DFT results

* Na₂SnCl₅F (No. 8): SG4 (remark: doubtful: it includes the strain energy of another functional's geometry) energy of mixing from Na2SnF6 and Na2SnCl6 in the P-31m structure 3.401 meV/atom